r2SCAN+rVV10 run on amorphous Si3N4 film surface with NH2 and NH site densities of 4.3 and 4.3 nm⁻², respectively, reaction N-H* + Mn(iPr-amd)2 → N-Mn(iPr-amd)* + HiPr-amd (Mn(iPr-amd)2 = bis(N,N'-diisopropylacetamidinato)manganese), 2.33 nm² cell (remark: its edge-sharing tetrahedra may be unusually reactive; one patch of a glass that a learned potential made; the slab has a lower form) finished: interatomic distance across the newly formed Mn–N bond in the relaxed product = 1.98 Å